First-principles data

The (110) surface of BaSn2Te3 in Pmc21 (4.1 Å film) was studied in BEEF-vdW, where its calculated minimum direct band gap equals 1.314 eV.

Tl substituting for Hg in Mg3HgSe4 in P-43m (1 in 4) was studied in PBEsol, where its net μ_spin per cell equals 0.926 μ_B and its maximum site-projected spin moment equals 0.169 μ_B.